wz-AlN with a cation-site La concentration of 16.7% ((0001) film, -2% epitaxial strain, one Al40La8N48 SQS supercell) was studied in r²SCAN+rVV10, where its density equals 4.297 g/cm³, its effective polar phonon frequency (perpendicular to c) equals 539 cm-1 and its effective polar phonon frequency (along c) equals 493 cm-1.
Within r²SCAN+rVV10, CH2-bridged OSG (SiCOH) with CH2 at 25% of the bridging sites (modeled as Si32C16O48H32) (over 5 realizations of a 128-atom cell) (remark: the glass is a bond-switching model) is found to have a density of 1.84 g/cm³.
Within r²SCAN+rVV10, Ti-doped m-HfO2 (P21/c), 12.5 cat% Ti (polar-phase (111) in-plane lattice, ε_∥ = -2%, this phase in its lowest-energy epitaxial orientation, single quasirandom Hf28Ti4O64 supercell) (remark: the monoclinic phase is strongly distorted) is found to have a density of 9.603 g/cm³ and an effective polar phonon frequency of 275 cm-1.
ZrO2 with the monoclinic P21/c structure and dual cation substitution by Sr (3.12%) and Mo (3.12%) (unstressed, disorder represented by a single Zr30SrMoO64 quasirandom cell) was studied in r²SCAN+rVV10, where its density equals 5.826 g/cm³ and its effective polar phonon frequency equals 339 cm-1.
tetragonal (P42/nmc) Hf0.5Zr0.5O2 with Mn on 9.38% of the cation sites and compensating vacancies on 4.69% of the O sites (stress-free, one quasi-random Zr15Hf14Mn3O61 cell) was studied in r²SCAN+rVV10 (remark: the tetragonal cell is distorted, and is tetragonal only on average), where its density equals 7.842 g/cm³ and its effective polar phonon frequency equals 249 cm-1.
Si-doped m-Hf0.5Zr0.5O2 (P21/c), 6.25 cat% Si (polar-phase (001) in-plane lattice, ε_∥ = +2%, this phase in its lowest-energy epitaxial orientation, single quasirandom Hf15Zr15Si2O64 supercell) was studied in r²SCAN+rVV10, where its density equals 7.640 g/cm³ and its effective polar phonon frequency equals 348 cm-1.
Hf0.5Zr0.5O2:La (6.25 cat%) in the monoclinic P21/c phase with compensating V_O on 1.56% of sites (polar-phase (001) in-plane lattice, ε_∥ = -2%, this phase in its lowest-energy epitaxial orientation, single quasirandom Hf15Zr15La2O63 supercell) was studied in r²SCAN+rVV10, where its density equals 8.112 g/cm³ and its effective polar phonon frequency equals 350 cm-1.
Within DFT (PBEsol), O atoms randomly occupying interstitial sites in TaSi2 in P6222, no. 180 (12.2 defects per 100 lattice sites) (remark: the interstitials may not be on their most stable site) is found to have a density of 8.63 g/cm³ and a volume change from the perfect crystal with as many sites (uncertain by 0.5 points or more) of 8.8 %.